First-principles data

- clean (11-20) surface of the 4H polytype of SiC, surface Si atom (bonded to 3 C, and to Br of the adsorbate; level with the adsorbate-free surface's top heavy atom) beside reacted HBr (split into Br (on Si) and H (on C)), coverage 0.93 per nm²: r2SCAN+rVV10 (remark: other products may be lower) shortest bond length Si-C 1.81 Å, longest bond length Si-C 1.95 Å, bond length Si-Br (to the adsorbate) 2.26 Å